Crystal, Symmetry, Case, Method, Remark, Result, experiment
Li₈AlN, "P3m1, no. 156", non-spin-polarized, DFT (r2SCAN), -, density 0.86 g/cm³; cohesive energy 2.37 eV/atom; states at Fermi level 0.376 per eV per atom, -
Lu₅YN₄, "P3̄m1, no. 164", -, DFT (r2SCAN), -, formation energy -1.61 eV/atom, -
AgCdP, "F4̄3m, no. 216", -, DFT (r2SCAN), -, shear modulus 21 GPa; Young's modulus 59 GPa, -
K₃NaO, "Pm3̄m, no. 221", -, DFT (r2SCAN), -, formation energy -0.57 eV/atom, -
KNa₅AlAs₃, "P2₁/c, no. 14", -, DFT (r2SCAN), -, formation energy -0.59 eV/atom, -
BaSrScTaO₆, "I4̄, no. 82", (001) slab, DFT (r2SCAN), -, surface energy 1.24 J/m2, -
Ba₂MgNbO₆, "Fm3̄m, no. 225", -, "r2SCAN, from the Fermi surface", -, mean plasma frequency 1.79 eV, -
GdAu₃O₆, "P6₃mc, no. 186", -, DFT (r2SCAN), -, formation energy -1.12 eV/atom, -
Rb6In3As5, Cmce, -, r2SCAN+rVV10, -, shear modulus 10 GPa; Young's modulus 26 GPa, -
Zn₂SnGeP₄, "I4̄, no. 82", temperature: 300, Boltzmann equation in r2SCAN+rVV10, -, "mean lattice thermal conductivity in r2SCAN with dispersion forces at 300 K 34.6 W/(m K); lattice thermal conductivity in its worst direction at 300 K by the Boltzmann equation in r2SCAN 33.84 W/(m K); ratio of the best direction's lattice thermal conductivity to the worst's at 300 K by the Boltzmann equation in r2SCAN 1.04; mean width of the phonons, as a share of their frequency, at 300 K by the Boltzmann equation in r2SCAN 0.55 %; share of the lattice thermal conductivity that is tunnelling between modes at 300 K by the Boltzmann equation in r2SCAN 0.21 %", -
Be₂SiP₂Se, "I4̄m2, no. 119", -, r2SCANh, -, formation energy -0.62 eV/atom, -
Pt6SbAsTe2, P21/m, -, r2SCAN+D4, -, density 13.38 g/cm³; energy above competing phases 47 meV/atom; states at Fermi level 0.35 per eV per atom, -
LiPt₂Al₄, "P4/mmm, no. 123", -, "r2SCAN, from the Fermi surface", -, mean plasma frequency 7.24 eV, -
Nd₂Zn₆SnGe₂, "Amm2, no. 38", -, DFT (r2SCAN), -, shear modulus 50 GPa; Young's modulus 124 GPa, -
HgNiMn₂O₆, "C2/m, no. 12", (001) slab, r2SCAN+U, -, ionization energy 6.07 eV, -
Zr4NbGe2Si, I4/mcm, -, DFT (PBEsol), -, net magnetic moment 0.00 μB/atom, -
CaMg2N2, P-3m1, temperature: 300, Boltzmann equation in r2SCAN, -, "mean lattice thermal conductivity in r2SCAN at 300 K 15.6 W/(m K); lattice thermal conductivity in its worst direction at 300 K by the Boltzmann equation in r2SCAN 13.29 W/(m K); ratio of the best direction's lattice thermal conductivity to the worst's at 300 K by the Boltzmann equation in r2SCAN 1.26; mean width of the phonons, as a share of their frequency, at 300 K by the Boltzmann equation in r2SCAN 1.56 %; share of the lattice thermal conductivity that is tunnelling between modes at 300 K by the Boltzmann equation in r2SCAN 1.99 %", -
NaCaSnCl₅, "Cm, no. 8", -, hybrid DFT (HSE06), -, calculated least direct gap 3.17 eV; calculated band gap with spin-orbit coupling 3.09 eV, -
CsCuHfTe3, Cmcm, -, r2SCAN+rVV10, -, density 6.63 g/cm³; energy above competing phases -19 meV/atom; cohesive energy 4.10 eV/atom, -
Cu₃Al₄Si₄, "Ibam, no. 72", -, DFT (r2SCAN), -, root-mean-square Fermi velocity 6.76 10⁵ m/s; plasma frequency along a 4.03 eV; plasma frequency along b 2.88 eV; plasma frequency along c 5.88 eV, -
Ca2Sc4SiS5, P2/m, -, "r2SCAN, for the best-conducting or the mean polarisation", above a zero of ε1 at 1.37 eV that is too damped to count, energy of the lowest plasmon for the best-conducting or the mean polarisation 17.73 eV, -
yttrium orthoscandate, "Ibca, no. 73", -, hybrid DFT (HSE06), -, calculated band gap 5.62 eV, YScO3 (amorphous): band gap 6.0 eV (film)
ZrSnO₄, "Pmn2₁, no. 31", -, hybrid DFT (HSE06), -, calculated least direct gap 3.81 eV; calculated band gap with spin-orbit coupling 3.82 eV, -
ThTe5, Cmcm, -, r2SCAN with spin-orbit coupling, -, band gap by r2SCAN with spin-orbit coupling 0.26 eV, -